tetragonal CsNdNb2O7 (P4/mmm) by r²SCAN (remark: 4f levels left out) → calculated smallest direct gap 2.23 eV
ATO-type AlPO4 by HSE06 → calculated smallest direct gap 7.61 eV, calculated band gap with SOC 7.57 eV [experimental value: AlPO4 (phase not stated): optical gap = 8.1 eV]